NaO3Ru (P21/m) was studied in PBEsol, where its bulk modulus equals 72 GPa.
AgRhW2 (Pmm2) was studied in PET-OMat-S (machine-learned potential), where its bulk modulus equals 237 GPa.
Ga2AlB2P5 (Cm) was studied in MACE-MPA-0 (machine-learned potential), where its bulk modulus equals 87 GPa.
Within MACE-MPA-0 (machine-learned potential), B2NbV (Amm2) is found to have a bulk modulus of 300 GPa.
FO4Rb3 (I4/mmm) was studied in HSE06, where its bulk modulus equals 22 GPa.
IrRh2 (Immm) was studied in PBEsol, where its bulk modulus equals 330 GPa.
Within PBEsol, CuSi3Sr (I4mm) is found to have a bulk modulus of 87 GPa.
Within PBEsol, HfMoTi2 (Immm) is found to have a bulk modulus of 134 GPa.